Simulation summary

When F_O in HfZrO4 (Cmmm) (Wyckoff site 4g with 1 Hf and 2 Zr neighbors at an average distance of 2.10 Å) is calculated with DFT (r2SCAN), the Bader charge of the F atom in charge state +1 is -0.82 e. When F_i in wurtzite BeO (P6_3mc) is calculated with DFT (r2SCAN), the Bader charge of the F atom in charge state +1 is -0.93 e and the Bader charge of the F atom in charge state -1 is -0.97 e. When F_Ge in zinc-blende GeSi is calculated with DFT (r2SCAN), the Bader charge of the F atom in charge state +1 is -0.93 e, the Bader charge of the F atom in charge state 0 is -0.94 e and the Bader charge of the F atom in charge state -1 is -0.93 e. When F_i in ceria (CeO2) (Fm-3m) is calculated with DFT (r2SCAN), the Bader charge of the F atom in charge state -1 is -0.77 e.